{"compound": "amorphous InGaZnO4 (cooled at 270 K/ps)", "system": "O atom (bonded to 2 In and 1 Ga; to 3 In and 1 Ga without the defect; 3.39 Å from the defect) at interstitial H (charge +1; as a hydroxyl; nearest metals Ga at 2.5 Å, In at 2.7 Å, Zn at 3.0 Å, In at 3.2 Å and Ga at 3.6 Å)", "method": "r²SCAN", "remark": "such values missed their lab check; a learned potential made the glass; the sign means little, as η is near 1", "NQCC C_Q for ¹⁷O [MHz]": -4.65, "EFG asymmetry parameter η": 0.92}